Simulation summary

We ran HSE06 on ScCrO$_{4}$Cl (space group #12) and found that its calculated least direct gap is 2.60 eV. We ran HSE06 on ZnZrN$_{2}$ (space group #10) and found that its calculated least direct gap is 2.60 eV and its density is 6.23 g/cm³. We ran r²SCAN on LaRuH$_{5}$ (space group #71) and found that its calculated least direct gap is 1.15 eV. When Sn$_{2}$Ge$_{2}$Te$_{2}$SeS (space group #26) is calculated with HSE06, the calculated least direct gap is 0.79 eV.